Task: estimate the r2SCAN result for an In atom (bonded to 5 O; 3.27 Å from the defect) at an O vacancy (charge +2; the missing O was bonded to 1 In, 2 Ga and 1 Zn; nearest metals In at 2.3 Å, Zn at 2.4 Å, Ga at 2.6 Å, Ga at 2.7 Å and Ga at 3.1 Å) in amorphous In-Ga-Zn-O (In:Ga:Zn = 3:2:1) (remark: not checked against measurements; a learned potential made the glass; without the cell's charged background, about 0.2 eV higher per unit of positive charge; with the core hole its sign may differ).
Answer: initial-state ΔBE(In 1s) vs. the In mean in the defect-free film 0.25 eV and defect-induced initial-state shift in the In 1s binding energy of the same atom -0.20 eV